{"compound": "GaSe/PdS2 vdW heterojunction", "method": "r2SCAN+rVV10 with HSE06 band edges", "electron barrier from the lower sheet into the upper [eV]": 0.610}
{"compound": "Cmcm DyCl3(001) covered by P-3m1 SrMg2N2(0001), coincidence cell 2", "method": "r2SCAN+rVV10 with HSE06 band edges", "remark": "4f levels left out", "valence offset (film less substrate) [eV]": 4.02, "conduction offset (film less substrate) [eV]": 2.18}
{"compound": "Fm-3m LiF(100) covered by C2/m Gd3BiO3(100)", "method": "r2SCAN+rVV10 with HSE06 band edges", "remark": "4f levels left out", "valence offset (film less substrate) [eV]": 8.29, "conduction offset (film less substrate) [eV]": -2.94}
{"compound": "P-3m1 CaMg2Sb2(0001)/R-3c GaF3(0001)", "method": "r2SCAN+rVV10", "work of separation [J/m²]": 1.85, "shortest distance across [Å]": 1.92, "interface dipole [eV]": -1.91}
{"compound": "Pm-3m YMg(100)/Cmc2_1 Y3GaO6(110)", "method": "r2SCAN+rVV10", "shortest distance across [Å]": 2.03, "interface dipole [eV]": 0.899}
{"compound": "bilayer La2GeI2", "method": "r2SCAN+rVV10", "work of separation [J/m²]": 0.197, "shear stiffness [GPa/nm]": 7.41, "gap between the layers' outermost nuclei [Å]": 3.41}
{"compound": "Fm-3m YP(100)/Pnma Sb2Se3(100)", "method": "r2SCAN+rVV10", "shortest distance across [Å]": 2.88, "interface dipole [eV]": -0.413}
{"compound": "R-3m MoB2(10-11)/Ia-3 Lu2O3(100)", "method": "r2SCAN+rVV10", "remark": "this method failed a lab check: work of separation", "work of separation [J/m²]": 2.52}